First-principles data

gaseous Al(CH3CH(CH2)CH3)2Cp (10 Pa in 100 Pa of N2) was studied in unimolecular rate theory on PBE0-D3(BJ) (remark: the same calculation in ωB97M-V missed its lab check on main-group rates), where its log10 of the total one-step unimolecular decomposition rate in s⁻¹ (100 °C) equals -5.3, its log10 of the total one-step unimolecular decomposition rate in s⁻¹ (200 °C) equals -1.3, its log10 of the total one-step unimolecular decomposition rate in s⁻¹ (300 °C) equals 1.3, its log10 of the total one-step unimolecular decomposition rate in s⁻¹ (400 °C) equals 3.1 and its temperature at which the total one-step unimolecular decomposition rate reaches 0.01 s⁻¹ equals 180 °C. gaseous OCHNCO (10 Pa in 100 Pa of N2) was studied in unimolecular rate theory on CCSD(T)//PBE0-D3(BJ) (remark: the same calculation in ωB97M-V missed its lab check on main-group rates; faster routes may be missing), where its log10 of the total one-step unimolecular decomposition rate in s⁻¹ (100 °C) equals -18.0, its log10 of the total one-step unimolecular decomposition rate in s⁻¹ (200 °C) equals -11.3, its log10 of the total one-step unimolecular decomposition rate in s⁻¹ (300 °C) equals -7.0, its log10 of the total one-step unimolecular decomposition rate in s⁻¹ (400 °C) equals -4.0 and its temperature at which the total one-step unimolecular decomposition rate reaches 0.01 s⁻¹ equals 495 °C. Within unimolecular rate theory on ωB97M(2)//PBE0-D3(BJ), gaseous Al(CH3CH(CH2)CH3)2(CH3) (p = 10 Pa, p(N2) = 100 Pa) (remark: the same calculation in ωB97M-V missed its lab check on main-group rates) is found to have a log10 of the total one-step unimolecular decomposition rate in s⁻¹ (100 °C) of -3.2, a log10 of the total one-step unimolecular decomposition rate in s⁻¹ (200 °C) of 0.2, a log10 of the total one-step unimolecular decomposition rate in s⁻¹ (300 °C) of 2.5, a log10 of the total one-step unimolecular decomposition rate in s⁻¹ (400 °C) of 4.1 and a temperature at which the total one-step unimolecular decomposition rate reaches 0.01 s⁻¹ of 130 °C. Within unimolecular rate theory on PBE0-D3(BJ), gaseous Al(N(CH3)2)2Cp (p = 10 Pa, p(N2) = 100 Pa) (remark: the same calculation in ωB97M-V missed its lab check on main-group rates) is found to have a log10 of the total one-step unimolecular decomposition rate in s⁻¹ (100 °C) of -11.1, a log10 of the total one-step unimolecular decomposition rate in s⁻¹ (200 °C) of -6.0, a log10 of the total one-step unimolecular decomposition rate in s⁻¹ (300 °C) of -2.6, a log10 of the total one-step unimolecular decomposition rate in s⁻¹ (400 °C) of -0.2 and a temperature at which the total one-step unimolecular decomposition rate reaches 0.01 s⁻¹ of 325 °C. gaseous Al(N(CH3)2)I2 (p = 10 Pa, p(N2) = 100 Pa) was studied in unimolecular rate theory on ωB97M-V//PBE0-D3(BJ) (remark: this method missed its lab check on main-group rates), where its log10 of the total one-step unimolecular decomposition rate in s⁻¹ (100 °C) equals -9.9, its log10 of the total one-step unimolecular decomposition rate in s⁻¹ (200 °C) equals -4.9, its log10 of the total one-step unimolecular decomposition rate in s⁻¹ (300 °C) equals -1.7, its log10 of the total one-step unimolecular decomposition rate in s⁻¹ (400 °C) equals 0.6 and its temperature at which the total one-step unimolecular decomposition rate reaches 0.01 s⁻¹ equals 290 °C. gaseous Al(C2H5)2I (p = 10 Pa, p(N2) = 100 Pa) was studied in unimolecular rate theory on ωB97M-V//PBE0-D3(BJ) (remark: this method missed its lab check on main-group rates), where its log10 of the total one-step unimolecular decomposition rate in s⁻¹ (100 °C) equals -6.9, its log10 of the total one-step unimolecular decomposition rate in s⁻¹ (200 °C) equals -2.7, its log10 of the total one-step unimolecular decomposition rate in s⁻¹ (300 °C) equals 0.1, its log10 of the total one-step unimolecular decomposition rate in s⁻¹ (400 °C) equals 2.1 and its temperature at which the total one-step unimolecular decomposition rate reaches 0.01 s⁻¹ equals 220 °C. gaseous Zn(C2H5)Br (10 Pa in 100 Pa of N2) was studied in unimolecular rate theory on ωB97M(2)//PBE0-D3(BJ) (remark: the same calculation in ωB97M-V missed its lab check on main-group rates), where its log10 of the total one-step unimolecular decomposition rate in s⁻¹ (100 °C) equals -17.8, its log10 of the total one-step unimolecular decomposition rate in s⁻¹ (200 °C) equals -11.2, its log10 of the total one-step unimolecular decomposition rate in s⁻¹ (300 °C) equals -7.0, its log10 of the total one-step unimolecular decomposition rate in s⁻¹ (400 °C) equals -3.9 and its temperature at which the total one-step unimolecular decomposition rate reaches 0.01 s⁻¹ equals 480 °C. Within unimolecular rate theory on CCSD(T)//PBE0-D3(BJ), gaseous Al(C2H5)2Cl (p = 10 Pa, p(N2) = 100 Pa) (remark: the same calculation in ωB97M-V missed its lab check on main-group rates) is found to have a log10 of the total one-step unimolecular decomposition rate in s⁻¹ (100 °C) of -7.6, a log10 of the total one-step unimolecular decomposition rate in s⁻¹ (200 °C) of -3.2, a log10 of the total one-step unimolecular decomposition rate in s⁻¹ (300 °C) of -0.4, a log10 of the total one-step unimolecular decomposition rate in s⁻¹ (400 °C) of 1.7 and a temperature at which the total one-step unimolecular decomposition rate reaches 0.01 s⁻¹ of 240 °C. gaseous Zn(iPr-amd)(C2H5) (10 Pa in 100 Pa of N2, iPr-amd: N,N'-diisopropylacetamidinate) was studied in unimolecular rate theory on r2SCAN-D4//PBE0-D3(BJ) (remark: the same calculation in ωB97M-V missed its lab check on main-group rates; faster routes may be missing), where its log10 of the total one-step unimolecular decomposition rate in s⁻¹ (100 °C) equals -12.1, its log10 of the total one-step unimolecular decomposition rate in s⁻¹ (200 °C) equals -6.8, its log10 of the total one-step unimolecular decomposition rate in s⁻¹ (300 °C) equals -3.2, its log10 of the total one-step unimolecular decomposition rate in s⁻¹ (400 °C) equals -0.2 and its temperature at which the total one-step unimolecular decomposition rate reaches 0.01 s⁻¹ equals 340 °C. gaseous Al(C2H5)2(MeCp) (p = 10 Pa, p(N2) = 100 Pa) was studied in unimolecular rate theory on ωB97M-V//PBE0-D3(BJ) (remark: this method missed its lab check on main-group rates), where its log10 of the total one-step unimolecular decomposition rate in s⁻¹ (100 °C) equals -10.3, its log10 of the total one-step unimolecular decomposition rate in s⁻¹ (200 °C) equals -5.4, its log10 of the total one-step unimolecular decomposition rate in s⁻¹ (300 °C) equals -2.2, its log10 of the total one-step unimolecular decomposition rate in s⁻¹ (400 °C) equals 0.1 and its temperature at which the total one-step unimolecular decomposition rate reaches 0.01 s⁻¹ equals 305 °C. Within unimolecular rate theory on ωB97M(2)//PBE0-D3(BJ), gaseous SiBr(CH3)3 (p = 10 Pa, p(N2) = 100 Pa) (remark: the same calculation in ωB97M-V missed its lab check on main-group rates; faster routes may be missing) is found to have a log10 of the total one-step unimolecular decomposition rate in s⁻¹ (100 °C) of -29.0, a log10 of the total one-step unimolecular decomposition rate in s⁻¹ (200 °C) of -20.0, a log10 of the total one-step unimolecular decomposition rate in s⁻¹ (300 °C) of -14.1, a log10 of the total one-step unimolecular decomposition rate in s⁻¹ (400 °C) of -10.0 and a temperature at which the total one-step unimolecular decomposition rate reaches 0.01 s⁻¹ of 700 °C. gaseous Al(C2H5)2(CH3O) (p = 10 Pa, p(N2) = 100 Pa) was studied in unimolecular rate theory on PBE0-D3(BJ) (remark: the same calculation in ωB97M-V missed its lab check on main-group rates), where its log10 of the total one-step unimolecular decomposition rate in s⁻¹ (100 °C) equals -7.9, its log10 of the total one-step unimolecular decomposition rate in s⁻¹ (200 °C) equals -3.6, its log10 of the total one-step unimolecular decomposition rate in s⁻¹ (300 °C) equals -0.7, its log10 of the total one-step unimolecular decomposition rate in s⁻¹ (400 °C) equals 1.3 and its temperature at which the total one-step unimolecular decomposition rate reaches 0.01 s⁻¹ equals 250 °C.